We ran GGA-PBEsol on tetragonal Ir3Rh (P4/mmm, #123) and found that its resistivity from phonons at 300 K (in the basal plane) is 5.047 μΩ cm, its resistivity from phonons at 300 K (along c) is 5.459 μΩ cm, its electron-phonon coupling constant λ is 0.386 and its electrons' mean free path at 300 K is 8.326 nm. When trigonal ScHf3N2S2 (P3m1, #156) is calculated with r2SCAN meta-GGA, the resistivity from phonons at 300 K (in the basal plane) is 31.58 μΩ cm, the resistivity from phonons at 300 K (along c) is 84.74 μΩ cm, the electron-phonon coupling constant λ is 0.603 and the electrons' mean free path at 300 K is 4.205 nm. We ran r2SCAN meta-GGA on trigonal W5Mo (P-3m1, #164) and found that its resistivity from phonons at 300 K (in the basal plane) is 5.122 μΩ cm, its resistivity from phonons at 300 K (along c) is 5.154 μΩ cm, its electron-phonon coupling constant λ is 0.277 and its electrons' mean free path at 300 K is 17.88 nm. We ran r2SCAN meta-GGA on tetragonal V2Al3 (P4/m, #83) (lattice parameters set to Ti2Al3 values) and found that its resistivity from phonons at 300 K (in the basal plane) is 62.76 μΩ cm, its resistivity from phonons at 300 K (along c) is 43.44 μΩ cm, its electron-phonon coupling constant λ is 0.530 and its electrons' mean free path at 300 K is 3.075 nm. When CaAu2Si2 (I4/mmm) is calculated with GGA-PBEsol, the resistivity from phonons at 300 K (in the basal plane) is 15.14 μΩ cm, the resistivity from phonons at 300 K (along c) is 9.627 μΩ cm, the electron-phonon coupling constant λ is 0.349 and the electrons' mean free path at 300 K is 11.96 nm. We ran r2SCAN meta-GGA on Mo2RhNi (P4/mmm) and found that its resistivity from phonons at 300 K (in the basal plane) is 14.55 μΩ cm, its resistivity from phonons at 300 K (along c) is 21.72 μΩ cm, its electron-phonon coupling constant λ is 0.517 and its electrons' mean free path at 300 K is 7.014 nm. When hexagonal Y2ZnAl3 (P63/mmc, #194) is calculated with r2SCAN meta-GGA, the resistivity from phonons at 300 K (in the basal plane) is 44.59 μΩ cm, the resistivity from phonons at 300 K (along c) is 23.94 μΩ cm, the electron-phonon coupling constant λ is 0.493 and the electrons' mean free path at 300 K is 4.508 nm. We ran r2SCAN meta-GGA on trigonal Mg6Ir2Rh (P-3m1, #164) and found that its resistivity from phonons at 300 K (in the basal plane) is 8.413 μΩ cm, its resistivity from phonons at 300 K (along c) is 13.17 μΩ cm, its electron-phonon coupling constant λ is 0.202 and its electrons' mean free path at 300 K is 16.92 nm. When tetragonal ScHfZn4 (P4/mmm, #123) is calculated with r2SCAN meta-GGA, the resistivity from phonons at 300 K (in the basal plane) is 16.15 μΩ cm, the resistivity from phonons at 300 K (along c) is 21.70 μΩ cm, the electron-phonon coupling constant λ is 0.398 and the electrons' mean free path at 300 K is 6.053 nm. When tetragonal LaRuAsO (P4/nmm, #129) is calculated with r2SCAN meta-GGA, the resistivity from phonons at 300 K (in the basal plane) is 19.32 μΩ cm, the resistivity from phonons at 300 K (along c) is 3284 μΩ cm, the electron-phonon coupling constant λ is 0.179 and the electrons' mean free path at 300 K is 13.99 nm. We ran GGA-PBEsol on hexagonal Ta3AlB8 (P6/mmm, #191) and found that its resistivity from phonons at 300 K (in the basal plane) is 11.99 μΩ cm, its resistivity from phonons at 300 K (along c) is 20.06 μΩ cm, its electron-phonon coupling constant λ is 0.513 and its electrons' mean free path at 300 K is 8.636 nm. When rhombohedral CuSn2Sb (R-3m, #166) (lattice parameters set to AuSn2Sb values) is calculated with GGA-PBEsol, the resistivity from phonons at 300 K (in the basal plane) is 29.23 μΩ cm, the resistivity from phonons at 300 K (along c) is 21.05 μΩ cm, the electron-phonon coupling constant λ is 1.332 and the electrons' mean free path at 300 K is 3.968 nm. When tetragonal Ti2IrSi2 (P4/mbm, #127) is calculated with GGA-PBEsol (remark: doubtful), the resistivity from phonons at 300 K (in the basal plane) is 151.3 μΩ cm, the resistivity from phonons at 300 K (along c) is 47.55 μΩ cm, the electron-phonon coupling constant λ is 0.329 and the electrons' mean free path at 300 K is 3.309 nm. When tetragonal MgRh2B2 (I4/mmm, #139) is calculated with r2SCAN meta-GGA, the resistivity from phonons at 300 K (in the basal plane) is 12.02 μΩ cm, the resistivity from phonons at 300 K (along c) is 23.30 μΩ cm, the electron-phonon coupling constant λ is 0.201 and the electrons' mean free path at 300 K is 21.23 nm. We ran r2SCAN meta-GGA on tetragonal YRuPO (P4/nmm, #129) and found that its resistivity from phonons at 300 K (in the basal plane) is 32.24 μΩ cm, its resistivity from phonons at 300 K (along c) is 1494 μΩ cm, its electron-phonon coupling constant λ is 0.406 and its electrons' mean free path at 300 K is 6.059 nm. We ran GGA-PBEsol on tetragonal Ta3W2 (I4/mmm, #139) (lattice parameters set to Ta3Nb2 values) and found that its resistivity from phonons at 300 K (in the basal plane) is 9.859 μΩ cm, its resistivity from phonons at 300 K (along c) is 15.36 μΩ cm, its electron-phonon coupling constant λ is 0.542 and its electrons' mean free path at 300 K is 6.994 nm. As measured, unstrained Ta0.6W0.4 (alloy, Im-3m) has a resistivity of 31 μΩ cm (polycrystal, powder metallurgy, read from smoothed curve). We ran r2SCAN meta-GGA on rhombohedral YLiAu4 (R3m, #160) and found that its resistivity from phonons at 300 K (in the basal plane) is 69.76 μΩ cm, its resistivity from phonons at 300 K (along c) is 150.5 μΩ cm, its electron-phonon coupling constant λ is 0.971 and its electrons' mean free path at 300 K is 2.547 nm. We ran GGA-PBEsol on hexagonal LaNiZn4 (P-6m2, #187) and found that its resistivity from phonons at 300 K (in the basal plane) is 35.35 μΩ cm, its resistivity from phonons at 300 K (along c) is 25.12 μΩ cm, its electron-phonon coupling constant λ is 0.540 and its electrons' mean free path at 300 K is 4.599 nm. We ran r2SCAN meta-GGA on tetragonal Y4Pt3Pd (P4/mmm, #123) and found that its resistivity from phonons at 300 K (in the basal plane) is 12.01 μΩ cm, its resistivity from phonons at 300 K (along c) is 11.54 μΩ cm, its electron-phonon coupling constant λ is 0.382 and its electrons' mean free path at 300 K is 8.608 nm. When Ta2PtAl3 (P63/mmc) is calculated with r2SCAN meta-GGA, the resistivity from phonons at 300 K (in the basal plane) is 32.15 μΩ cm, the resistivity from phonons at 300 K (along c) is 11.85 μΩ cm, the electron-phonon coupling constant λ is 0.159 and the electrons' mean free path at 300 K is 12.71 nm. We ran GGA-PBEsol on tetragonal Nb2AlSb3 (P-4m2, #115) (remark: doubtful) and found that its resistivity from phonons at 300 K (in the basal plane) is 32.86 μΩ cm, its resistivity from phonons at 300 K (along c) is 46.26 μΩ cm, its electron-phonon coupling constant λ is 0.107 and its electrons' mean free path at 300 K is 15.95 nm. When hexagonal ZrCuSn (P-6m2, #187) (lattice parameters set to ZrCuGa values) is calculated with GGA-PBEsol, the resistivity from phonons at 300 K (in the basal plane) is 96.72 μΩ cm, the resistivity from phonons at 300 K (along c) is 94.80 μΩ cm, the electron-phonon coupling constant λ is 0.569 and the electrons' mean free path at 300 K is 4.466 nm. When HfReSi (P-62m) is calculated with GGA-PBEsol, the resistivity from phonons at 300 K (in the basal plane) is 75.29 μΩ cm, the resistivity from phonons at 300 K (along c) is 24.55 μΩ cm, the electron-phonon coupling constant λ is 0.194 and the electrons' mean free path at 300 K is 8.913 nm. When TiAlN2 (I41/amd) is calculated with r2SCAN meta-GGA, the resistivity from phonons at 300 K (in the basal plane) is 13.81 μΩ cm, the resistivity from phonons at 300 K (along c) is 52.37 μΩ cm, the electron-phonon coupling constant λ is 0.481 and the electrons' mean free path at 300 K is 9.446 nm.